Computed values

crystal; system; theory; remark; molecular adsorption energy (negative if bound) [eV]
amorphous Al2O3 with 7.2 OH per nm²; "MoO2Cl2 adsorbed on a full inhibitor layer of methanethiol (bound by MeSH + OH* → CH3S* + H2O; 4.5 per nm²), 1.11 nm² cell"; r2SCAN+rVV10; "not checked against measurements; includes a rearrangement of the surface; one patch of a glass that a learned potential made; the slab has a lower form"; -1.14